[r²SCAN+U shifted to the HSE06 gap] Ta₂CrMg₂O₈ (P-1, No. 2): n∞ = 2.01, ε∞ = 4.05, refractive index n (λ = 589 nm) = 2.08, Δn (long-wavelength limit) = 0.075, birefringence (λ = 589 nm) = 0.104, V-number = 17
[r²SCAN+rVV10] Ba4GeAs4 (P-43n): electron effective mass = 2.30 m_e
[r²SCAN+U] Na3ScCr2O6 (C2/m): mean Bader effective charge QB of Na = 0.86 e, mean Bader effective charge QB of Sc = 2.05 e, mean Bader effective charge QB of Cr = 1.82 e, mean Bader effective charge QB of O = -1.38 e
[DFT (r2SCAN)] LiAgTe (F-43m): computed direct gap Eg,dir with spin-orbit coupling included = 0.58 eV
[DFT (r2SCAN)] CoCuSe₆ (P-1, No. 2): imaginary dielectric function ε2 (interband only) at 0.5 eV = 23, imaginary dielectric function ε2 (interband only) at 0.75 eV = 15, imaginary dielectric function ε2 (interband only) at 1 eV = 14, imaginary dielectric function ε2 (interband only) at 1.25 eV = 16, imaginary dielectric function ε2 (interband only) at 1.5 eV = 11, imaginary dielectric function ε2 (interband only) at 2 eV = 14
[r²SCAN+rVV10] C₈H₁₇NO₈ (P-1, No. 2): splitting of the top two valence bands = 0.00 eV
[r²SCAN+rVV10] C₁₂H₉ClN₂O₂Ru (P-1, No. 2), Mössbauer hyperfine parameters of 99Ru: Ru isomer shift relative to Ru metal = -0.03 mm/s, quadrupole coupling eQV_zz at the Ru site = 0.20 mm/s, EFG tensor eigenvalue Vzz for Ru = 2.64 ×10²¹ V/m², EFG asymmetry parameter η at the Ru site = 0.40
[DFT (r2SCAN)] Ga₈Ag₃Ba₃ (Immm, No. 71): wavelength of the dip in R(λ) = 630 nm, reflectivity at the bottom of the spectral dip = 55 %
[DFT (r2SCAN)] Cu₂EuCaAs₂ (P-3m1, No. 164): net magnetic moment μ = 1.2 μB/atom
[DFT (r2SCAN)] Ag2MnSnS4 (I-42m): NN Sn–S separation = 2.42 Å, NN Mn–S separation = 2.43 Å, NN Ag–S separation = 2.55 Å
[DFT (r2SCAN)] LaYCu4 (Immm): DOS(EF) = 0.53 per eV per atom
[r²SCAN+U+rVV10] Sn₂MnBaBr₈ (P-1, No. 2): absolute value of the nuclear quadrupole coupling constant of manganese = 14.7 MHz, Mn NQR frequency ν_NQR (highest line) = 3.93 MHz, EFG tensor eigenvalue Vzz for Sn = -13.6 ×10²¹ V/m², EFG asymmetry parameter η at the Sn site = 0.25
[DFT (r2SCAN)] W2Pd3Pt4 (C2/m): elastic constant C46 = -5.8 GPa
[r²SCAN+U] YbNiO3 (P21/c): net magnetic moment μ = 0.0 μB/atom
[r²SCAN+rVV10] InAg₂SbS₄ (Pmn2₁, No. 31): EFG tensor eigenvalue Vzz for Ag = -4.45 ×10²¹ V/m², EFG asymmetry parameter η at the Ag site = 0.86, EFG tensor eigenvalue Vzz for In = -8.36 ×10²¹ V/m², EFG asymmetry parameter η at the In site = 0.30, absolute value of the nuclear quadrupole coupling constant of indium = 156 MHz, In NQR frequency ν_NQR (highest line) = 25.8 MHz
[DFT (r2SCAN)] Cu₃Mn₂Sc₄C₃ (C2/c, No. 15): net magnetic moment μ = 0.0 μB/atom